Simulation summary

B2GP-PLYP-D3(BJ)//ωB97X-D3(BJ) run on gas-phase dissociative electron attachment e⁻ + Fe(OH)(Me-amd) → Fe(OH) + Me-amd⁻, Me-amd: N,N'-dimethylacetamidinato (remark: not checked against measurements; a ground state's spin is unsure) finished: thermochemical threshold energy at 0 K = 2.43 eV
PBE0-D3(BJ)//ωB97X-D3(BJ) run on dissociative electron capture by gaseous SiH2FBr to give SiH2Br⁻ and atomic fluorine (remark: not checked against measurements) finished: thermochemical threshold energy at 0 K = 4.35 eV